MgSn$_{4}$ZnO$_{6}$, neutral $\mathrm{Mg_{Sn}}$ defect (site 3 of 4) in a sheet, periodic cell with 36 atoms; DFT-r2SCAN (remark: doubtful); electron affinity χ 2.58 eV
TiNbMo$_{14}$ (#65), neutral $\mathrm{v_{Mo}}$ defect (site 6 of 6), 32-atom cell, μ$_{i}$ = μ$_{i}$(pure element); optB88-vdW (remark: doubtful: it includes the strain energy of another functional's geometry); E$_{form}$ 2.99 eV
MnNi$_{2}$Zn (#139); HSE12s (remark: doubtful: the run may have ended in a false, metastable or unconverged electronic or spin state); net spin moment 1.29 μB per atom
Ru2ZnO6 (P42/mnm), (001) surface, 9.1 Å film; DFT-HSE06; work function Φ 5.74 eV